Formula  Symmetry  Theory  Energy of formation [eV per atom]
Pt3Al3BC  Amm2, #38  PET-OMat-S (machine-learned potential)  0.18